At the BEEF-vdW on rev-vdW-DF2 geometries level, an ordered monolayer of the carboxylic acid C5H10O2 (R-COOH → RCOO* + ½ H2, R = butyl) on unpassivated θ-TaN(0001), Ta-terminated (remark: not checked against measurements; the uncoated surface has a lower, rebuilt form; a small difference, which magnifies errors; at one density or more, a carboxylate has bent over, and binds through its carbon too) shows a ΔE per added molecule (3.84 → 4.48 molecules/nm², ΔE < 0 favorable) of -1.4 eV and a ΔE per added molecule (4.48 → 5.38 molecules/nm², ΔE < 0 favorable) of -1.1 eV.
According to rev-vdW-DF2, the band of the Hf-N stretch of N bonded to two C and Hf (mixed with the rock of CH3 bonded to N; symmetric N-C stretch of CH3 bonded to N; the higher in wavenumber of 2 such; one mode per cell) at the reacting site after the step O-H* + HfCp(NMe2)3 → O-Hf(C5H5)(NMe2)2* + HNMe2 on α-cristobalite SiO2(101) with 4.9 single silanols per nm² (1.6 nm² cell) (remark: the product may have lower forms) has a bond length averaged over the stretching bonds of 2.021 Å.
According to LAK on r²SCAN geometries, an O atom (bonded to 3 Ga; 3.95 Å from the defect) at interstitial H (charge +1; as a hydroxyl; nearest metals Ga at 2.6 Å, Ga at 2.6 Å, Ga at 2.7 Å, Ga at 3.1 Å and In at 3.3 Å) in amorphous In-Ga mixed oxide with a molar In-to-Ga ratio of 1:2 (remark: such values missed their lab check; a learned potential made the glass; includes a lasting rearrangement of the glass) has a nuclear quadrupole coupling constant C_Q of ¹⁷O of 5.53 MHz.
According to BEEF-vdW on rescaled rev-vdW-DF2 geometries, one Ge atom filling a single Si vacancy 2.6 Å beneath the Si/Ti-terminated (0001) facet of Ti$_5$Si$_3$ (remark: the same calculation in rev-vdW-DF2 missed its lab check on pure metals; reference state: run without spin, though it may be magnetic) has a ΔE$_{seg}$ (this site minus the equivalent site at 5.1 Å depth) of 0.01 eV.
According to r²SCAN with a full core hole, an O atom (neighbours Ga at 1.84 Å (which has 4 O), In at 2.18 Å (6 O), In at 2.20 Å (5 O); 2.19 Å from the defect) at an O vacancy (charge +2; the missing O was bonded to 2 In and 1 Ga; nearest metals In at 2.0 Å, In at 2.1 Å, Ga at 2.4 Å, In at 2.9 Å and Ga at 3.4 Å) in amorphous In-Ga oxide (In:Ga = 2:1) (1 eV broadening, energy scale calibrated to ZnO's measured peak) (remark: such values missed their lab check; a learned potential made the glass; includes a lasting rearrangement of the glass) has an O K-edge onset energy (σ = 0.25 Mb) of 531.91 eV, an intensity-weighted mean energy of the O K-edge absorption (528–548 eV) of 538.36 eV, a position of the 1st of 2 absorption peaks at the O K edge of 533.6 eV and a hν at the 2nd of 2 O K-edge absorption maxima of 536.8 eV.
At the DFT-r2SCAN level, O vacancy with added H near the amorphous ZrO$_2$/amorphous Al$_2$O$_3$ interface (a-Al$_2$O$_3$ side of interface 1, d = 0.9 Å) (remark: one site in one model; includes a wider rearrangement of the stack; a nearby site is lower; a lower state of another sort isn't counted; not checked against measurements) shows a detachment energy of hydrogen as a free atom, with the charge state staying at +1 of 3.59 eV.
At the harmonic transition-state theory on optB88-vdW//rev-vdW-DF2 level, the surface reaction CCCHCHCC_ads → CCHCHCC_ads + C$_{ads}$ over Rh(100) (remark: the same calculation in rev-vdW-DF2 missed its lab check on barriers) shows a log₁₀ of the forward rate constant k$_f$ (s⁻¹) at 200 °C of 0.0, a log₁₀ of the forward rate constant k$_f$ (s⁻¹) at 300 °C of 2.4, a log₁₀ of the forward rate constant k$_f$ (s⁻¹) at 400 °C of 4.1 and a log10 of the reverse reaction rate per site in s⁻¹ at unit coverages and 300 °C of 0.1.
According to harmonic transition-state theory on RPBE//rev-vdW-DF2, the reaction HfCp2Cl2* → Hf(cyclo[CCHCHCHCH])CpCl2* + H* on Si-terminated HfSi(210) (axes b < c < a) has a log₁₀ of the forward rate constant k$_f$ (s⁻¹) at 200 °C of 3.0, a log₁₀ of the forward rate constant k$_f$ (s⁻¹) at 300 °C of 4.7, a log₁₀ of the forward rate constant k$_f$ (s⁻¹) at 400 °C of 5.8 and a common logarithm of the reaction probability per molecule striking the surface from the gas at 300 °C of -12.1.